Simulation summary

gas-phase dissociation GaH3(PMe3) → GaH3 + PMe3 by CCSD(T)//ωB97X-D3(BJ) (remark: not checked against measurements) → dissociation energy at 0 K 1.00 eV